Task: estimate the r²SCAN result for a Cd substitutional on Ag (Cd_Ag) (site 1 of 3) in Pt3Ag5 [R-3m, No. 166] (1 of 20 replaced).
Answer: energy of substitution -0.55 eV

Q: What does PET-OMat-S (machine-learned potential) give for an Os substitutional on Ru (Os_Ru) in filled skutterudite BaRu4Sb12 (1 of 8 replaced)?
A: The energy of substitution is 0.61 eV.

Q: What does r²SCAN give for neutral interstitial Cu (Cu_i) in Ag7Cu [I4/mmm, No. 139] (32-atom simulation cell, Ag-rich chemical potentials)?
A: The defect formation energy is 1.49 eV.

Q: What does optPBE-vdW give for a neutral Ba vacancy (V_Ba) (site 2 of 2) in Ba2NiGe [R3m, No. 160] (calculated in a cell of 28 atoms)?
A: The density of states within about 0.4 eV of the Fermi energy is 0.921 states/eV per atom.

Q: What does r²SCAN give for Nb2Si25C27 [R3m] (far pair)?
A: The closest separation of the Nb atom pair is 5.385 Å.

Task: estimate the HSE result for Co4Pt5Cu [P4/mmm].
Answer: density of states within about 0.2 eV of the Fermi energy 0.406 states/eV per atom, spin polarization around the Fermi energy -42.41 % and maximum local spin moment 2.407 Bohr magnetons

Task: estimate the LDA result for the (010) surface of Pb4SnS4Se [Cm, No. 8] (6.3-Å-thick slab).
Answer: conduction band minimum below the vacuum level 4.04 eV

Q: What does HSE give for the (100) surface of Ca4BiTe2Br [I4/mmm, No. 139] (12.5-Å-thick slab)?
A: The IP is 4.45 eV.

Task: estimate the r²SCAN result for a neutral Cu antisite on the U site (Cu_U) in UAuCu4 [F-43m, No. 216] (calculated in a cell of 24 atoms) (remark: not the ground state; doubtful: the cells may be in different spin or electronic states, so their differences needn't come from the stated change).
Answer: density of states within about 0.4 eV of the Fermi energy 0.632 states/eV per atom, spin polarization around the Fermi energy 35.77 %, total magnetization of the cell 6.926 Bohr magnetons and maximum local spin moment 2.203 Bohr magnetons

Task: estimate the HSE result for YRh2PdGa4 [R-3m, No. 166] (remark: doubtful: it includes the strain energy of another functional's geometry).
Answer: E_f -0.83 eV/atom

Task: estimate the GGA-PBEsol result for PtNi2Ge4 [R-3m, No. 166].
Answer: V/N 15.1 A^3/atom

Task: estimate the HSE result for neutral interstitial Ge (Ge_i) in ordered BaAg2Sn1.5Ge0.5 [P-4m2, No. 115] (calculated in a cell of 30 atoms).
Answer: density of states within about 0.4 eV of the Fermi energy 0.368 states/eV per atom